Calculations on orthorhombic gallium orthotantalate (GaTaO4) in #65 with WC yield a direction-averaged hole mass mh (harmonic mean) of 1.734 m_e. With evGW0@r2SCAN, we obtain for cubic caesium calcium chloride a calculated lowest direct band-gap energy E_dir of 8.785 eV. Calculations on Pb2F2ClBr in P4mm with HSE06 yield a calculated band-gap energy of 4.07 eV. Calculations on PbFCl-type SrFI with r²SCAN (remark: doubtful: two programs disagree under PBEsol) yield a c-axis length of 9.142 angstrom. In the lab, it shows a = 4.253, c = 8.833 Å (PbFCl type). With WC, we obtain for alpha-dilithium oxide (uniaxial [001] strain of -1%) a strain energy of 0.556 meV atom⁻¹ and an applied uniaxial stress (σ > 0 for tension) of -1.956 GPa. Calculations on CsBiSTe in R3m with r²SCAN yield a formation energy per atom of -0.81 eV atom⁻¹. Calculations on orthorhombic TaW3 in #71 with OFR2 (remark: doubtful: it includes the strain energy of another functional's geometry) yield a formation energy per atom of -0.09 eV atom⁻¹. With HSE06, we obtain for cubic Sr3PBr3 in #221 a calculated lowest direct band-gap energy E_dir of 2.320 eV, a direction-averaged hole mass mh (harmonic mean) of 0.439 m_e, a GH of 21.05 GPa, a Hill-averaged Young's modulus of 52.06 GPa, a second-order elastic constant C11 of 78.62 GPa and a second-order elastic constant C12 of 10.10 GPa. Calculations on CuAu-ordered AlGaN2 in #115 with DD-RSH-CAM yield a calculated band-gap energy of 4.73 eV. Calculations on CsCl-type ruthenium monoaluminide (uniaxial [001] strain of -3.6%) with PBEsol yield a product of resistivity and electron mean free path in the ab plane of 5.793 10⁻¹⁶ Ω m², a product of resistivity and electron mean free path along the c direction of 4.998 10⁻¹⁶ Ω m², a strain energy of 14.06 meV atom⁻¹ and an applied uniaxial stress (σ > 0 for tension) of -9.763 GPa. With PBEsol, we obtain for blue gold (AuIn2) (uniaxial [111] strain of +0.8%) (remark: without LO-TO splitting) a maximum zone-center phonon frequency (no LO-TO splitting) of 120 cm-1. With MS1, we obtain for Ba2CN2O in R-3m an electron band mass of 0.90 m_e. With MACE-MPA-0 (machine-learned potential), we obtain for rhombohedral PdInAu2Sn2 in #160 a formation energy per atom of -0.21 eV atom⁻¹. With HSE06, we obtain for rhombohedral Pt2Co3 in #166 a formation energy per atom of -0.26 eV atom⁻¹. With AM05, we obtain for tetragonal BaSiCl5F in #107 (remark: doubtful: the cell and its end members may not have kept one structure) a mixing enthalpy with respect to Fm-3m BaSiF6 and Fm-3m BaSiCl6 of -12.15 meV atom⁻¹. With AM05, we obtain for Sr2Ru4Ge2AsP in Amm2 (+2% biaxial strain in the (100) plane) a volume of 18.9 Å^3/atom. With SCAN, we obtain for tetragonal CaMg2Pt2 in #139 (in the CaMg2Au2 lattice) an electronic density of states near the Fermi level (within about 0.2 eV) of 0.351 states/eV per atom. With PET-OMat-S (machine-learned potential), we obtain for orthorhombic GaInNAs in #31 (under biaxial strain of -3% in the (001) plane, other dimensions fixed) (remark: without LO-TO splitting) a maximum zone-center phonon frequency (no LO-TO splitting) of 570 cm-1. With r2SCAN+rVV10, we obtain for CaPbHf2O6 in Imm2 a formation energy per atom of -3.24 eV atom⁻¹. Calculations on monoclinic Hg2Te2SeS3 in #8 with rVV10 (remark: doubtful: the gap is so narrow that the bands may be inverted) yield an electron band mass of 0.54 m_e. With r²SCAN, we obtain for orthorhombic CdSiPSb in #24 a volume of 25.5 Å^3/atom. Calculations on orthorhombic Y6Zn3AlGa2 in #71 (uniaxial [001] strain of +1.2%) with PET-OMat-S (machine-learned potential) (remark: without LO-TO splitting) yield a maximum zone-center phonon frequency (no LO-TO splitting) of 249 cm-1. With r²SCAN, we obtain for rhombohedral Mg2Pb3S3Se2 in #166 (under biaxial strain of +2% in the (10-10) plane, other dimensions fixed) a strain energy of 8.222 meV atom⁻¹ and a mean biaxial stress (tension positive) of 2.607 GPa. Calculations on orthorhombic MoNi5 in #65 with r²SCAN yield a volume of 11.2 Å^3/atom.